Simulation summary

- low-density a-InGaZnO4 model with ρ = 5.24 g·cm⁻³, O atom (bonded to 2 Ga and 1 Zn; 2.94 Å from the defect) at an O vacancy holding one H (charge +1; as H on metal; the missing O was bonded to 2 Ga and 2 Zn; nearest metals Ga at 1.8 Å, Ga at 1.9 Å, Zn at 2.6 Å, Zn at 3.3 Å and Zn at 3.6 Å): HSE06 on r2SCAN geometries (remark: such values missed their lab check; a learned potential made the glass) NQCC C_Q for ¹⁷O 5.35 MHz
- amorphous indium gallium zinc oxide with an atomic ratio of In:Ga:Zn = 4:2:3, O atom (bonded to 4 In; 2.84 Å from the defect) at an O vacancy (charge 0; the missing O was bonded to 3 In; nearest metals In at 1.5 Å, In at 2.1 Å, In at 2.5 Å, Zn at 2.8 Å and Zn at 3.3 Å): r2SCAN meta-GGA (remark: such values missed their lab check; a learned potential made the glass) NQCC C_Q for ¹⁷O -3.05 MHz, quadrupole asymmetry parameter η 0.67
- amorphous indium gallium zinc oxide with an atomic ratio of In:Ga:Zn = 3:1:1, O atom (bonded to 4 In; 3.75 Å from the defect) at interstitial H (charge +1; as a hydroxyl; nearest metals In at 2.5 Å, Ga at 2.6 Å, In at 2.7 Å, In at 2.7 Å and In at 2.8 Å): HSE06 on r2SCAN geometries (remark: such values missed their lab check; a learned potential made the glass) NQCC C_Q for ¹⁷O -1.98 MHz
- amorphous In-Ga-Zn oxide (In:Ga:Zn = 3:1:2), O atom (bonded to 3 In and 1 Zn at 2.10 to 2.38 Å), defect-free, quenched sample 4: HSE06 on r2SCAN geometries (remark: such values missed their lab check; a learned potential made the glass) NQCC C_Q for ¹⁷O 3.65 MHz
- amorphous InZnO_x (In/Zn = 1/2), O atom (of a hydroxyl; neighbours Zn at 1.98 Å (which has 4 O), Zn at 2.12 Å (4 O), In at 2.57 Å (6 O); H at 0.973 Å; 0.97 Å from the defect) at interstitial H (charge -1; as a hydroxyl; nearest metals Zn at 2.5 Å, Zn at 2.5 Å, Zn at 2.7 Å, In at 2.9 Å and Zn at 3.1 Å): r2SCAN meta-GGA (remark: such values missed their lab check; a learned potential made the glass; it may ionize in a larger cell; metals trap two of the electrons, and in HSE06 such forms are almost never as stable as charge +1; includes a lasting rearrangement of the glass) NQCC C_Q for ¹⁷O -6.12 MHz, quadrupole asymmetry parameter η 0.54
- amorphous indium gallium zinc oxide with an atomic ratio of In:Ga:Zn = 2:1:1, O atom (bonded to 3 In and 1 Ga; to 2 In, 1 Ga and 1 Zn without the defect; 2.79 Å from the defect) at an O vacancy holding two H (charge 0; as two H on metals; the missing O was bonded to 1 In, 1 Ga and 1 Zn; nearest metals Zn at 1.5 Å, Ga at 2.0 Å, In at 2.2 Å, Ga at 2.8 Å and Zn at 3.7 Å): HSE06 on r2SCAN geometries (remark: such values missed their lab check; a learned potential made the glass) NQCC C_Q for ¹⁷O 5.09 MHz
- amorphous InZnO_x (In/Zn = 5/1), O atom (bonded to 3 In and 1 Zn; 3.11 Å from the defect) at interstitial H (charge -1; as H on metal; nearest metals In at 1.9 Å, In at 2.3 Å, Zn at 2.6 Å, Zn at 2.9 Å and In at 3.2 Å): HSE06 on r2SCAN geometries (remark: such values missed their lab check; a learned potential made the glass; usually not the lowest form at this charge; the sign means little, as η is near 1) NQCC C_Q for ¹⁷O -1.56 MHz
- amorphous indium gallium zinc oxide with an atomic ratio of In:Ga:Zn = 1:3:6, O atom (bonded to 1 In, 1 Ga and 2 Zn at 2.01 to 2.19 Å), pristine, quenched model 2: r2SCAN with semicore states (remark: such values missed their lab check; a learned potential made the glass; the sign means little, as η is near 1) NQCC C_Q for ¹⁷O 2.70 MHz
- amorphous In2O3, O atom (bonded to 3 In at 2.06 to 2.17 Å), pristine, quenched model 4: LAK on r2SCAN geometries (remark: such values missed their lab check; a learned potential made the glass) NQCC C_Q for ¹⁷O 3.36 MHz
- amorphous indium gallium zinc oxide with an atomic ratio of In:Ga:Zn = 1:1:4, O atom (bonded to 1 In and 2 Ga; 2.80 Å from the defect) at an O vacancy holding one H (charge -1; as H on metal; the missing O was bonded to 1 In, 1 Ga and 1 Zn; nearest metals Ga at 2.0 Å, In at 2.1 Å, Zn at 2.4 Å, In at 3.2 Å and Zn at 3.5 Å): r2SCAN meta-GGA (remark: such values missed their lab check; a learned potential made the glass; it may ionize in a larger cell; metals trap two of the electrons, and in HSE06 such forms are almost never as stable as charge +1) NQCC C_Q for ¹⁷O 5.49 MHz, quadrupole asymmetry parameter η 0.36
- amorphous Ga2O3, O atom (bonded to 4 Ga; 2.87 Å from the defect) at an O vacancy (charge 0; the missing O was bonded to 2 Ga; nearest metals Ga at 1.3 Å, Ga at 1.6 Å, Ga at 3.0 Å, Ga at 3.5 Å and Ga at 3.7 Å): LAK on r2SCAN geometries (remark: such values missed their lab check; a learned potential made the glass; includes a lasting rearrangement of the glass; the sign means little, as η is near 1) NQCC C_Q for ¹⁷O 1.79 MHz
- amorphous indium gallium zinc oxide with an atomic ratio of In:Ga:Zn = 2:1:2, O atom (bonded to 1 In, 2 Ga and 1 Zn at 1.84 to 2.32 Å), pristine, quenched model 2: r2SCAN with semicore states (remark: such values missed their lab check; a learned potential made the glass) NQCC C_Q for ¹⁷O 2.42 MHz